Simulation summary

clean Ru(0001), reaction [C6H5N]H* + Hf(OtBu)4 → [C6H5N]Hf(OtBu)3* + tBuOH (Hf(OtBu)4 = tetrakis(tert-butoxo)hafnium) at a full inhibitor layer of aniline (bound by aniline → C6H6N* + ½ H2; 1.9 per nm²), 1.57 nm² cell by r2SCAN+rVV10 (remark: not checked against measurements) → transition-state energy (relative to the separated reactants) -0.62 eV, activation barrier (from the adsorbed state) 0.70 eV, reaction energy (from the separated reactants to the adsorbed products) -1.17 eV, reaction energy (from the separated reactants to the separated products) -0.37 eV